Q: What does r²SCAN+D3 give for half-Heusler TiNiSn?
A: The isotropic shear modulus is 79.3 GPa, the isotropic Young's modulus is 201 GPa, the isotropic Poisson's ratio is 0.265, the elastic constant C11 is 257 GPa, the elastic constant C12 is 85.2 GPa and the elastic constant C13 is 85.2 GPa.
Measurements on it find a shear modulus of 67.5 GPa (half-Heusler, isotropic polycrystal, printed as c44, RUS), a Young's modulus of 171.6 GPa (half-Heusler, polycrystal, RUS) and a Poisson's ratio of 0.271 (half-Heusler, polycrystal, hot-pressed).

Task: estimate the r²SCAN result for Fe4O5 (Cmcm, #63).
Answer: formation energy -1.50 eV per atom